| Crystal | Space group | System | Theory | Remark | Result |
|---|---|---|---|---|---|
| In3AlP4 | R-3m | neutral H interstitial, 32-atom cell | r2SCAN+SOC | - | D(E) averaged from about 0.4 eV below to about 0.4 eV above EF 0.301 states/eV per atom |
| Hf3Zr3In | P63/m | - | HSE12s | - | D(E) averaged from about 0.4 eV below to about 0.4 eV above EF 0.753 states/eV per atom |
| Hf2Ge | I4/mcm | - | AM05 | - | D(E) averaged from about 0.4 eV below to about 0.4 eV above EF 0.450 states/eV per atom |
| Pd5AuIn2 | I4/mmm | neutral V_{Pd} center (next to 2 Au, 4 In and 6 Pd), 32-atom cell | HSE06 | - | D(E) averaged from about 0.4 eV below to about 0.4 eV above EF 0.250 states/eV per atom |
| Y8GeAs4S3 | R-3m | Al_{As} center (site 2 of 2), 1 in 8 | r²SCAN | - | D(E) averaged from about 0.4 eV below to about 0.4 eV above EF 0.253 states/eV per atom |
| CsCl-type IrAl | - | Ge_{Ir} center, 1 in 16 | r2SCAN+SOC | - | D(E) averaged from about 0.4 eV below to about 0.4 eV above EF 0.246 states/eV per atom |
| BaGaSbF | P4/nmm | - | r²SCAN | - | D(E) averaged from about 0.4 eV below to about 0.4 eV above EF 0.172 states/eV per atom |
| ScIBr | P21/m | S_{Br} center, 1 in 8 | HSE06+D3(BJ) | doubtful: the cells may differ in a second way, such as a distortion that only some of them made, so their differences needn't come from the stated change | D(E) averaged from about 0.4 eV below to about 0.4 eV above EF 0.316 states/eV per atom |
| SrPtZn | P4/nmm | neutral V_{Pt} center, 24-atom cell | r²SCAN | - | D(E) averaged from about 0.4 eV below to about 0.4 eV above EF 0.419 states/eV per atom |
| Nb2SSeTe2 | P3m1 | neutral V_{Se} center, 24-atom cell | r2SCAN+D3(BJ) | doubtful: the cells may differ in a second way, such as a distortion that only some of them made, so their differences needn't come from the stated change | D(E) averaged from about 0.4 eV below to about 0.4 eV above EF 0.499 states/eV per atom |
| Zr2Rh2Ag | P4/mbm | Hf substituting for Zr, 1 in 12 | PBEsol | - | D(E) averaged from about 0.4 eV below to about 0.4 eV above EF 0.693 states/eV per atom |
| BaIrSbF | P4/nmm | - | LDA | - | D(E) averaged from about 0.4 eV below to about 0.4 eV above EF 0.460 states/eV per atom |
| MgPd2Cu | C2/m | Li_{Cu} center, 1 in 8 | PBEsol | doubtful: the cells may differ in a second way, such as a distortion that only some of them made, so their differences needn't come from the stated change | D(E) averaged from about 0.4 eV below to about 0.4 eV above EF 0.228 states/eV per atom |
| Zr3PtCu2Al3 | P31m | neutral V_{Zr} center, 27-atom cell | HSE06 | - | D(E) averaged from about 0.4 eV below to about 0.4 eV above EF 0.471 states/eV per atom |
| CaMgNi2In4 | Amm2 | Zr_{Ca} center, 1 in 4 | HSE06 | - | D(E) averaged from about 0.4 eV below to about 0.4 eV above EF 0.335 states/eV per atom |
| CaPd3Si2 | Imm2 | - | HSE06 | - | D(E) averaged from about 0.4 eV below to about 0.4 eV above EF 0.282 states/eV per atom |
| V6RhGa | Pm-3 | Ag substituting for Rh, 1 in 4 | r²SCAN | - | D(E) averaged from about 0.4 eV below to about 0.4 eV above EF 1.099 states/eV per atom |
| AuBiOS | Cmme | Sn_{Bi} center, 1 in 8 | r²SCAN | - | D(E) averaged from about 0.4 eV below to about 0.4 eV above EF 0.138 states/eV per atom |
| Pt3Al | P4/mbm | - | PBEsol | - | D(E) averaged from about 0.4 eV below to about 0.4 eV above EF 0.525 states/eV per atom |
| Mg2Ir2Al | Immm | neutral V_{Mg} center, 30-atom cell | PBEsol | - | D(E) averaged from about 0.4 eV below to about 0.4 eV above EF 0.450 states/eV per atom |
| Fe14CoPt | Pm-3m | neutral Pt-on-Fe antisite (site 3 of 3), 32-atom cell | PBEsol | - | D(E) averaged from about 0.4 eV below to about 0.4 eV above EF 0.854 states/eV per atom; spin polarization around the Fermi energy 0.19 %; total spin moment ms of the cell 71.89 μ_B; highest spin magnetic moment among all atomic sites 2.616 μ_B |
| HfPd5Zn | P4/mmm | neutral Pd_{i} center, 28-atom cell | HSE12s | - | D(E) averaged from about 0.4 eV below to about 0.4 eV above EF 0.304 states/eV per atom |
| Sc3AsSe | P21/m | - | HISS | - | D(E) averaged from about 0.4 eV below to about 0.4 eV above EF 0.440 states/eV per atom |
| ZrS | P4/nmm | - | r²SCAN | - | D(E) averaged from about 0.4 eV below to about 0.4 eV above EF 0.586 states/eV per atom |
| TaNbW2Co12 | Fmm2 | - | r²SCAN | - | D(E) averaged from about 0.4 eV below to about 0.4 eV above EF 0.823 states/eV per atom; spin polarization around the Fermi energy -42.59 %; highest spin magnetic moment among all atomic sites 1.325 μ_B |
| Zr2Pd9Ga | P4/mmm | Ta substituting for Zr, 1 in 4 | r²SCAN | - | D(E) averaged from about 0.4 eV below to about 0.4 eV above EF 0.157 states/eV per atom |
| Mn3Ge | P63/mmc | Si_{Ge} center, 1 in 6 | HSE06 | - | D(E) averaged from about 0.4 eV below to about 0.4 eV above EF 0.499 states/eV per atom; spin polarization around the Fermi energy -53.38 %; total spin moment ms of the cell 74.71 μ_B; highest spin magnetic moment among all atomic sites 4.250 μ_B |
| Sr2Cu4AlGe3 | P-4m2 | - | PBEsol | - | D(E) averaged from about 0.4 eV below to about 0.4 eV above EF 0.414 states/eV per atom |
| La6In2N | Fm-3m | O_{N} center, 1 in 4 | r²SCAN | - | D(E) averaged from about 0.4 eV below to about 0.4 eV above EF 0.941 states/eV per atom |
| CdI2-type HfTe2 | - | - | LDA | - | D(E) averaged from about 0.4 eV below to about 0.4 eV above EF 0.272 states/eV per atom |
| ordered Ba0.5Sr0.5Mg2 | F-43m | neutral H_{i} center, 24-atom cell | HSE12s+SOC | - | D(E) averaged from about 0.4 eV below to about 0.4 eV above EF 0.678 states/eV per atom |
| Ca3Zn5Ru2O12 | R32 | - | PBEsol | doubtful | D(E) averaged from about 0.4 eV below to about 0.4 eV above EF 0.325 states/eV per atom |